Mg3Cu2Sn3 (Imm2), compare: mixture by LDA → LDA equilibrium volume 20.50 Å^3/atom, LDA-calculated formation enthalpy ΔHf at 0 K -0.144 eV/atom
rhombohedral InSnTe2 (R-3m, rhombohedral) by r²SCAN → density 6.49 g/cc, decomposition energy (negative if stable) 62 meV/atom, cohesion energy 2.86 eV/atom, electronic DOS g(EF) 0.45 per eV per atom
hexagonal La3Y2C (P63/mmc, hexagonal) by GGA-PBEsol → density 5.98 g/cc, electronic DOS g(EF) 0.97 per eV per atom
orthorhombic NaSi2N3 (Cmc21, orthorhombic) by r²SCAN → density 3.18 g/cc, decomposition energy (negative if stable) -132 meV/atom, cohesion energy 5.35 eV/atom